DFT results

Formula  Space group  Case  Theory  Result
HfSi₄C₅  I4̄, no. 82  (100) facet, 3.5-Å-thick slab  r2SCAN meta-GGA  calculated band gap 0.0 eV
Na₂BrF  P4/mmm, no. 123  -  DFT (PBE)  bulk modulus 25 GPa